We ran rSCAN on Hg2SeS (space group P-4m2) (-1.2% biaxial strain in the (100) plane) and found that its energy relative to the unstrained cell is 1.930 meV/atom and its mean in-plane stress, positive in tension is -0.892 GPa.
When SiC (silicon carbide) (space group I-4m2, No. 119) (+2% biaxial strain in the (001) plane) is calculated with PET-OMAD-S (machine-learned potential), the energy relative to the unstrained cell is 5.112 meV/atom and the mean in-plane stress, positive in tension is 3.715 GPa.
When RbCaInP2 (space group P-4m2, No. 115) (-1.2% biaxial strain in the (001) plane) is calculated with PBEsol+D3(BJ), the energy relative to the unstrained cell is 2.296 meV/atom and the mean in-plane stress, positive in tension is -0.893 GPa.
When ordered Ba0.5Sr0.5P2O6 (space group P2/m, No. 10) (+2.25% shear strain between [100] and [010]) is calculated with PET-OMat-S (machine-learned potential), the energy relative to the unstrained cell is 2.101 meV/atom and the shear stress is 2.594 GPa.
We ran DFT-r2SCAN on RbAu (rubidium auride) (space group Pm-3m, No. 221) (-4.5% biaxial strain in the (001) plane) and found that its energy relative to the unstrained cell is 11.91 meV/atom and its mean in-plane stress, positive in tension is -1.210 GPa.
When InGa2N3 (space group Cm, No. 8) (+1.5% biaxial strain in the (001) plane) is calculated with GFN1-xTB (tight binding), the energy relative to the unstrained cell is 3.534 meV/atom and the mean in-plane stress, positive in tension is 2.562 GPa.
When B-alpha cesium tin iodide (+0.8% uniaxial strain along [001]) is calculated with PW91, the energy relative to the unstrained cell is 0.332 meV/atom and the uniaxial stress, positive in tension is 0.271 GPa.
We ran SevenNet-l3i5 (machine-learned potential) on Cs2PtCl6 (cesium hexachloroplatinate) (space group Fm-3m, No. 225) (+1.5% uniaxial strain along [001], other dimensions held) and found that its energy relative to the unstrained cell is 0.314 meV/atom and its uniaxial stress, positive in tension is 0.203 GPa.
We ran PET-OMat-S (machine-learned potential) on ZrTi2Mo2N5 (space group C2/m, No. 12) (-3% biaxial strain in the (001) plane, other dimensions held) and found that its energy relative to the unstrained cell is 44.57 meV/atom and its mean in-plane stress, positive in tension is -24.90 GPa.
We ran MACE-MPA-0 (machine-learned potential) on Zr4Ti2NbN7 (space group R-3m, No. 166) (+0.5% biaxial strain in the (0001) plane) and found that its energy relative to the unstrained cell is 0.677 meV/atom and its mean in-plane stress, positive in tension is 1.917 GPa.
When CuNiF4 (space group Cmmm, No. 65) (+1.5% uniaxial strain along [100]) is calculated with PET-OMat-S (machine-learned potential), the energy relative to the unstrained cell is 1.240 meV/atom and the uniaxial stress, positive in tension is 2.282 GPa.
We ran PET-OMat-S (machine-learned potential) on monoclinic Nb6C5 (+2.4% uniaxial strain along [100]) and found that its energy relative to the unstrained cell is 7.210 meV/atom and its uniaxial stress, positive in tension is 7.768 GPa.
When YScInN3 (space group Imm2, No. 44) (-0.8% biaxial strain in the (001) plane) is calculated with DFT-PBEsol, the energy relative to the unstrained cell is 2.233 meV/atom and the mean in-plane stress, positive in tension is -3.184 GPa.
We ran vdW-DF on PbSnTe2 (space group P4/mmm) (+1.5% uniaxial strain along [100]) and found that its energy relative to the unstrained cell is 1.074 meV/atom and its uniaxial stress, positive in tension is 0.620 GPa.
We ran PET-OMat-S (machine-learned potential) on Ta4Nb2N3 (space group Cm) (-1% biaxial strain in the (001) plane) and found that its energy relative to the unstrained cell is 3.312 meV/atom and its mean in-plane stress, positive in tension is -3.944 GPa.
We ran AM05 on ScNbC2 (space group R-3m, No. 166) (+1% biaxial strain in the (0001) plane, other dimensions held) (remark: doubtful: it includes the strain energy of another functional's geometry) and found that its energy relative to the unstrained cell is 11.01 meV/atom.